* orthorhombic CdSnO2 (space group Pmn21, no. 31): PBEsol+D3 (remark: doubtful: it includes the strain energy of another functional's geometry) ΔEf -1.09 eV/atom